Simulation summary

| Compound | Symmetry | System | Theory | Result |
|---|---|---|---|---|
| carbon | - | atomically thin sheet, +3% uniaxial strain along a shortest lattice vector, other dimensions held | LDA | lowest optical phonon at the zone centre (negative if imaginary) 895.3 cm⁻¹ |
| tungsten disulphide | - | atomically thin sheet | SevenNet-0+D3(BJ) (machine-learned potential) | lowest optical phonon at the zone centre (negative if imaginary) 214.4 cm⁻¹ |
| Ni2SSe | P-6m2 | at 1.5 GPa | PET-MAD-S 1.6 (machine-learned potential) | lowest optical phonon at the zone centre (negative if imaginary) 101.8 cm⁻¹ |
| SrTiNi2Zn | Amm2 | - | PET-OMat-S (machine-learned potential) | lowest optical phonon at the zone centre (negative if imaginary) 70.96 cm⁻¹ |
| CdZnSeTe | R3m | +1.2% biaxial strain in the (10-10) plane | LDA | lowest optical phonon at the zone centre (negative if imaginary) 35.73 cm⁻¹ |
| ZnSe | P63mc | on the lattice of ZnS | PBE | lowest optical phonon at the zone centre (negative if imaginary) 27.80 cm⁻¹ |
| InGaS2 | P6_3mc | on the lattice of InGaSe2 | PET-OMAD-S+D3(BJ) (machine-learned potential) | lowest optical phonon at the zone centre (negative if imaginary) 15.25 cm⁻¹ |
| Sr2ZrNbO6 | P4/mmm | - | SevenNet-l3i5 (machine-learned potential) | lowest optical phonon at the zone centre (negative if imaginary) -128.7 cm⁻¹ |
| BeCdHgSe3 | P3m1 | - | PET-OMat-S (machine-learned potential) | lowest optical phonon at the zone centre (negative if imaginary) 22.29 cm⁻¹ |
| InGa3Se2S2 | P3m1 | +1.5% uniaxial strain along [1-100] | MACE-MPA-0+D3(BJ) (machine-learned potential) | lowest optical phonon at the zone centre (negative if imaginary) 24.79 cm⁻¹ |
| ZnAl2SnO6 | P-3m1 | +2% biaxial strain in the (0001) plane, other dimensions held | PBE+D3(BJ) | lowest optical phonon at the zone centre (negative if imaginary) 41.54 cm⁻¹ |
| β-cristobalite silicon dioxide | Fd-3m | - | PET-OMAD-S+D3(BJ) (machine-learned potential) | lowest optical phonon at the zone centre (negative if imaginary) -94.33 cm⁻¹ |
| ZrSnH4 | R-3m | - | MACE-MPA-0 (machine-learned potential) | lowest optical phonon at the zone centre (negative if imaginary) 61.53 cm⁻¹ |
| CdZnSSe | P3m1 | at 4 GPa | PET-OMAD-S (machine-learned potential) | lowest optical phonon at the zone centre (negative if imaginary) 27.24 cm⁻¹ |
| Ba2ZrSnO6 | P4/mmm | - | PBE | lowest optical phonon at the zone centre (negative if imaginary) 78.19 cm⁻¹; mean electronic relative permittivity 4.681; long-wavelength refractive index (mean over directions) 2.164; birefringence (extraordinary less ordinary index) -0.009 |
| Cd2SSe | P3m1 | +1.5% uniaxial strain along [0001] | LDA | lowest optical phonon at the zone centre (negative if imaginary) 39.91 cm⁻¹ |
| HfTi7N8 | P2/m | - | PET-OMAD-S (machine-learned potential) | lowest optical phonon at the zone centre (negative if imaginary) 131.7 cm⁻¹ |
| CdCu5O6 | P3m1 | - | MACE-MPA-0 (machine-learned potential) | lowest optical phonon at the zone centre (negative if imaginary) 26.28 cm⁻¹ |
| LaZnPO | P4/nmm | - | PW91 | lowest optical phonon at the zone centre (negative if imaginary) 62.73 cm⁻¹ |
| elemental silicon | - | atomically thin sheet | PBEsol | lowest optical phonon at the zone centre (negative if imaginary) -125.8 cm⁻¹ |
| NbWSe4 | P-6m2 | -2.4% biaxial strain in the (0001) plane | GFN1-xTB (tight binding) | lowest optical phonon at the zone centre (negative if imaginary) 16.67 cm⁻¹ |
| O3-type sodium thiochromite | R-3m | - | LDA | lowest optical phonon at the zone centre (negative if imaginary) 154.2 cm⁻¹ |
| In2PAs | P-4m2 | +1.6% biaxial strain in the (110) plane | PET-MAD-S 1.6+D3(BJ) (machine-learned potential) | lowest optical phonon at the zone centre (negative if imaginary) 61.13 cm⁻¹ |
| Au3In2Bi | C2/m | - | PET-OMat-S (machine-learned potential) | lowest optical phonon at the zone centre (negative if imaginary) 18.99 cm⁻¹ |